Simulation summary

Task: estimate the r2SCAN meta-GGA result for Li substituting for Al in V3Al (space group Pm-3n) (1 in 8).
Answer: density of states within about 0.4 eV of the Fermi energy 1.190 states/eV per atom, near-E$_F$ spin polarization -11.03 %, total spin moment per cell 15.25 μB and highest spin magnetic moment among all atomic sites 0.577 μB

Task: estimate the HSE06 hybrid DFT result for a neutral Ge-on-Au antisite defect (Ge$_{Au}$) (5-fold site) in Sr$_2$Au$_3$Sn$_4$Ge (space group P$\bar{4}$m2) (periodic cell with 30 atoms).
Answer: density of states within about 0.4 eV of the Fermi energy 0.281 states/eV per atom

Task: estimate the HSE06 hybrid DFT result for ScCu$_5$ (space group P6/mmm).
Answer: density of states within about 0.4 eV of the Fermi energy 0.406 states/eV per atom

Task: estimate the DFT (PBEsol) result for PtNiGe$_2$ (space group P2$_1$/m).
Answer: density of states within about 0.4 eV of the Fermi energy 0.343 states/eV per atom

Task: estimate the r2SCAN-L result for SrIr$_2$O$_6$ (space group P$\bar{3}$1m).
Answer: density of states within about 0.4 eV of the Fermi energy 0.647 states/eV per atom, near-E$_F$ spin polarization 6.89 % and highest spin magnetic moment among all atomic sites 0.526 μB

Task: estimate the r2SCAN meta-GGA result for P substituting for C (P$_{C}$) (next to 6 Zr) in Hf$_3$Zr$_3$C$_2$N$_4$ (space group P3m1) (1/6 substitution).
Answer: density of states within about 0.4 eV of the Fermi energy 0.264 states/eV per atom

Q: What does rev-vdW-DF2 give for As8Se3 (space group R-3m)?
A: The density of states within about 0.4 eV of the Fermi energy is 0.115 states/eV per atom.

Task: estimate the HSEsol result for Y4Ga2Sn3Ge (space group Cm).
Answer: density of states within about 0.4 eV of the Fermi energy 0.405 states/eV per atom and alloy formation enthalpy from the Immm parent compounds Y$_2$GaGe$_2$ and Y$_2$GaSn$_2$ 18.46 meV/atom

Q: What does DFT (PBEsol) give for a neutral Ni vacancy (V$_{Ni}$) (next to 12 Ni) in PdNi$_7$ (space group Fm$\bar{3}$m) (periodic cell with 32 atoms)?
A: The density of states within about 0.4 eV of the Fermi energy is 1.510 states/eV per atom, the near-E$_F$ spin polarization is -63.20 %, the total spin moment per cell is 18.27 μB and the highest spin magnetic moment among all atomic sites is 0.761 μB.

Q: What does DFT-LDA give for a neutral Ca-on-Pt antisite defect (Ca$_{Pt}$) in Ca$_3$Pt$_2$Ga$_9$ (space group C2/m) (periodic cell with 28 atoms)?
A: The density of states within about 0.4 eV of the Fermi energy is 0.293 states/eV per atom.

Q: What does DFT (PBEsol) give for Al substituting for Ge (Al$_{Ge}$) (4-fold site) in a sheet of Ge$_2$Te$_3$ (x_Al = 25%)?
A: The density of states within about 0.4 eV of the Fermi energy is 0.498 states/eV per atom.

Q: What does r2SCAN meta-GGA give for Ru substituting for In (Ru$_{In}$) (6-fold site) in In$_3$S$_4$ (space group I4$_1$/amd) (1/12 substitution)?
A: The density of states within about 0.4 eV of the Fermi energy is 0.151 states/eV per atom.

Q: What does r2SCAN+SOC give for I substituting for S (I$_{S}$) in Cu$_3$AsS$_4$ (space group I$\bar{4}$2m) (1/16 substitution)?
A: The density of states within about 0.4 eV of the Fermi energy is 0.296 states/eV per atom.

Task: estimate the DFT (PBEsol) result for Ga substituting for In (Ga$_{In}$) in Y$_6$FeIn$_2$ (space group P$\bar{6}$2m) (1/6 substitution) (remark: doubtful: this method may have relaxed the cell to another structure than the given one).
Answer: density of states within about 0.4 eV of the Fermi energy 1.148 states/eV per atom, total spin moment per cell 0.000 μB and highest spin magnetic moment among all atomic sites 0.000 μB

Task: estimate the HSE06 hybrid DFT result for Ta substituting for Ti (Ta$_{Ti}$) in TiAl$_7$ (space group C2/m) (1/9 substitution) (remark: doubtful).
Answer: density of states within about 0.4 eV of the Fermi energy 0.396 states/eV per atom

Task: estimate the HSE06 hybrid DFT result for Hf substituting for Zr (Hf$_{Zr}$) in ZrNiGe$_2$ (space group P4/nmm) (1/8 substitution).
Answer: density of states within about 0.4 eV of the Fermi energy 0.450 states/eV per atom

Q: What does DFT (PBEsol) give for a neutral Sb-on-Pd antisite defect (Sb$_{Pd}$) (site 3 of 3) in Ca$_2$Pd$_3$Sb$_4$ (space group I4/mmm) (periodic cell with 36 atoms)?
A: The density of states within about 0.4 eV of the Fermi energy is 0.406 states/eV per atom.

Task: estimate the r2SCAN+rVV10 result for Sn substituting for Sb in Ti6VSb2 (space group P-62m) (1 in 6).
Answer: density of states within about 0.4 eV of the Fermi energy 0.951 states/eV per atom

Task: estimate the r2SCAN meta-GGA result for Ti substituting for Hf (Ti$_{Hf}$) in Hf$_2$CoAl$_8$ (space group P4/mmm) (1/8 substitution).
Answer: density of states within about 0.4 eV of the Fermi energy 0.366 states/eV per atom

Q: What does r2SCAN+rVV10 give for La substituting for Ba in Ba2TiRuO6 (space group I4/mmm) (1 in 6)?
A: The density of states within about 0.4 eV of the Fermi energy is 0.222 states/eV per atom, the near-E$_F$ spin polarization is -95.61 %, the total spin moment per cell is 5 μB and the highest spin magnetic moment among all atomic sites is 1.110 μB.

Q: What does r2SCAN meta-GGA give for Al$_2$AsSb (space group Cm)?
A: The density of states within about 0.4 eV of the Fermi energy is 0.271 states/eV per atom.

Task: estimate the r2SCAN meta-GGA result for Zn substituting for In (Zn$_{In}$) (site 5 of 5) in In$_5$AlN$_4$P$_2$ (space group P3m1) (x_Zn = 20%).
Answer: density of states within about 0.4 eV of the Fermi energy 0.141 states/eV per atom

Task: estimate the HSE12s result for Zr substituting for Ti (Zr$_{Ti}$) in titanium monosulfide (TiS) (space group P$\bar{6}$m2) (1/18 substitution).
Answer: density of states within about 0.4 eV of the Fermi energy 0.132 states/eV per atom

Q: What does MS-B86bl give for a neutral Ir vacancy (V$_{Ir}$) (5-fold site) in NpIr$_2$Si$_2$ (space group Cmme) (periodic cell with 30 atoms) (remark: not the ground state)?
A: The density of states within about 0.4 eV of the Fermi energy is 0.964 states/eV per atom, the near-E$_F$ spin polarization is 48.35 %, the total spin moment per cell is 20.67 μB and the highest spin magnetic moment among all atomic sites is 3.443 μB.